First-principles data

Q: What does r2SCAN meta-GGA give for intermetallic LuCuIn(10-10) (P-62m, #189) (d_slab = 6.3 Å)?
A: The surface energy σ is 1.55 J m-2.